Task: estimate the r2SCAN+rVV10 result for AlCdSbTe (space group #160).
Answer: Debye mean of the sound speeds 2.31 km/s, highest sound speed in any direction 4.31 km/s, lowest sound speed in any direction 1.69 km/s, acoustic impedance of a polycrystal 19.9 MRayl and least lattice thermal conductivity at 300 K by Cahill's model 0.43 W/(m K)

Q: What does r²SCAN give for MgTe₅Zn₄ (space group #82)?
A: The Debye mean of the sound speeds is 2.27 km/s, the highest sound speed in any direction is 4.07 km/s, the lowest sound speed in any direction is 1.65 km/s, the acoustic impedance of a polycrystal is 19.9 MRayl and the least lattice thermal conductivity at 300 K by Cahill's model is 0.44 W/(m K).

Q: What does r²SCAN give for spinel Sc₂Se₄Zn?
A: The Debye mean of the sound speeds is 2.80 km/s, the highest sound speed in any direction is 5.00 km/s, the lowest sound speed in any direction is 2.16 km/s, the acoustic impedance of a polycrystal is 22.6 MRayl and the least lattice thermal conductivity at 300 K by Cahill's model is 0.62 W/(m K).

Q: What does r²SCAN give for Sc₂O₂S (scandium oxysulfide) (space group #194)?
A: The Debye mean of the sound speeds is 4.96 km/s, the highest sound speed in any direction is 8.32 km/s, the lowest sound speed in any direction is 4.09 km/s, the acoustic impedance of a polycrystal is 30.8 MRayl and the least lattice thermal conductivity at 300 K by Cahill's model is 1.29 W/(m K).